the gas-phase reaction VCl3(NiPr2) → VCl3 + NiPr2 was studied in PBE0-D3(BJ), where its V-N internuclear distance to the outgoing ligand in the undissociated reactant equals 1.781 angstrom, its Σ(Wiberg-Mayer bond orders) to the leaving ligand equals 1.26, its k_rel (relaxed force constant) of the bond undergoing dissociation equals 377 N/m, its q_Bader(leaving ligand) in the reactant equals -0.17 e and its vertical electronic dissociation energy (unrelaxed fragments) equals 320 kJ mol⁻¹.